First-principles data

the AgInGeO4 (1 0 0) surface (I-4) (t_film = 5.4 Å) was studied in SevenNet-l3i5 (machine-learned potential), where its γ_surf equals 0.7 J/m2.
A neutral Sn-on-Bi antisite in Sr3PdSn3Bi2 (P31m) (27-atom cell) was studied in rSCAN, where its DOS within ~0.4 eV of E_F equals 0.439 states/eV per atom.
SrRhGa (P4/nmm) was studied in PET-MAD-S 1.6 (machine-learned potential), where its elastic tensor component C44 equals 26.01 GPa, its Poisson's ratio (Voigt–Reuss–Hill average) equals 0.185, its longitudinal sound speed in the polycrystalline material equals 3.566 km/s, its transverse wave speed c_T in a polycrystalline solid equals 2.217 km/s and its θ_D from elastic constants equals 252.1 K.
Within DFT (PBEsol), ScIn4N5 (Cm) is found to have a m_h* (harmonic average over directions) of 0.769 mₑ, a Voigt–Reuss–Hill shear modulus of 48.58 GPa, an E_Hill of 130.4 GPa, a Poisson's ratio (Voigt–Reuss–Hill average) of 0.343 and a longitudinal sound speed in the polycrystalline material of 5.688 km/s.
Within HSE06 hybrid DFT, the K2CdGeSe4 (1 0 0) surface (I-42m) (t_film = 7.9 Å) is found to have an electron affinity χ of 3.2 eV.
rhombohedral graphite (carbon) (R-3m) was studied in SCAN+rVV10, where its calculated electronic gap between occupied and empty levels equals 0.000 eV.
Ni substituting for Al (next to 3 P and 1 Sb) in Ga3AlP3Sb (P3m1) (1 in 6) was studied in optPBE-vdW (remark: doubtful: it includes the strain energy of another functional's geometry), where its substitution energy E_sub equals 1.6 eV.
A Cl_S center (site 3 of 4) in PtSTe (Pm) (substitution level 1/16) was studied in rVV10, where its DOS within ~0.4 eV of E_F equals 0.372 states/eV per atom.
Within r2SCAN+D3(BJ), Sn2PtS4Se2 (Cm) is found to have a m_e* of 0.77 mₑ.
Within r2SCAN meta-GGA, a Na_Ca center in orthorhombic CaGe2O5 (substitution level 1/4) is found to have a net μ_spin per cell of 1 μB and a maximum spin magnetic moment on a single atom of 0.290 μB.
A (0 0 1)-oriented surface of scheelite-type sodium rhenate(VII) (t_film = 8.7 Å) was studied in HSE06@PBE, where its VBM depth below vacuum equals 9.3 eV.
Within r2SCAN meta-GGA, Cs2InBiI6 (Fm-3m) is found to have an E_f of -1.2 eV atom⁻¹.
A Nb_Mo center in double perovskite Ba2CoMoO6 (substitution level 1/4) was studied in DFT (PBEsol), where its DOS within ~0.4 eV of E_F equals 0.353 states/eV per atom, its spin polarization around the Fermi energy equals -76.28 %, its net μ_spin per cell equals 12.94 μB and its maximum spin magnetic moment on a single atom equals 2.682 μB.
the CrMoAs2 (0 1 0) surface (Pmc21) (t_film = 6.2 Å) was studied in r2SCAN+rVV10, where its work function Φ equals 3.4 eV.
Ti2PSe2 (R-3m) was studied in HISS, where its calculated bandgap equals 0.0 eV.
A Ni_V center in tetragonal scheelite bismuth vanadium tetraoxide (substitution level 1/4) was studied in PBEsol+DMFT, where its max. long-lived d moment (PM state) equals 0.350 μB and its largest instantaneous d-shell moment m_inst equals 1.374 μB.